formula; space group; theory; remark; maximum zone-center phonon frequency (no LO-TO splitting) [cm^-1]
Co4Pt5Zn; P4/mmm; DFT-PBEsol; without LO-TO splitting; 265